Simulation summary

## (101)-oriented α-cristobalite SiO<sub>2</sub> with a single-silanol surface concentration of 4.9 × 10¹⁴ cm⁻², surface O atom (bonded to H and Si, and to Sc of the adsorbate; 0.2 Å above the adsorbate-free surface's top heavy atom) beside intact adsorbed ScCp3, 0.61 nm⁻² coverage
r2SCAN ΔSCF on r2SCAN+rVV10 geometries results
remark: its lab check passed, but had no case like this; partly dissociated, with a bond stretched by over 18%
core-level O 1s binding energy (from the vacuum level of the adsorbate-free surface, calibrated to one measured line): 538.93 eV
core-level O 1s binding-energy shift (relative to the substrate's own line): 0.95 eV
initial-state part of the O 1s shift (relative to the substrate's own line): 0.91 eV
final-state (screening) part of the O 1s shift (relative to the substrate's own line): 0.04 eV

## clean monoclinic HfO<sub>2</sub>(-111) surface, surface O atom (bonded to 2 Hf, and to C of the adsorbate; level with the adsorbate-free surface's top heavy atom) beside intact adsorbed acetic acid, 0.76 nm⁻² coverage
PBEsol ΔSCF on r2SCAN+rVV10 geometries results
remark: its lab check passed, but had no case like this; at best metastable, as a reacted form is lower
core-level O 1s binding energy (from the vacuum level of the adsorbate-free surface, calibrated to one measured line): 536.72 eV
core-level O 1s binding-energy shift (relative to the substrate's own line): 1.07 eV

## a-Al<sub>2</sub>O<sub>3</sub> (7.2 OH/nm²), O atom (bonded to Mo) of intact adsorbed MoOCl4, 0.90 nm⁻² coverage
r2SCAN ΔSCF on r2SCAN+rVV10 geometries results
remark: its lab check passed, but had no case like this; one small patch, and a learned potential made the glass; the surface is metastable, as it has a lower form; less sure, as electrons probably drifted into a level that the hole pulls down
core-level O 1s binding energy (from the vacuum level of the adsorbate-free surface, calibrated to one measured line): 537.01 eV
core-level O 1s binding-energy shift (relative to the substrate's own line): 0.98 eV
final-state (screening) part of the O 1s shift (relative to the substrate's own line): -1.51 eV

## amorphous InGaZnO4 with 6.9 OH per nm², surface O atom (bonded to Ga and In, and to In of the adsorbate; 0.5 Å below the adsorbate-free surface's top heavy atom) beside the adsorbed product of the step O-In(acac)2* + H2O → O-In(OH)(acac)* + Hacac (earlier: In(acac)3 binds at O-H and loses acac as Hacac), coverage 0.86 per nm²
HSE06 ΔSCF on r2SCAN+rVV10 geometries results
remark: its lab check passed, but had no case like this; one small patch, and a learned potential made the glass; the surface is metastable, as it has a lower form; the product may have lower forms
core-level O 1s binding energy (from the vacuum level of the adsorbate-free surface, calibrated to one measured line): 534.82 eV
core-level O 1s binding-energy shift (relative to the substrate's own line): 0.29 eV